We ran PBEsol on FeMgIn3 in Pm-3m (remark: not the ground state; doubtful) and found that its calculated band gap is 0.00 eV.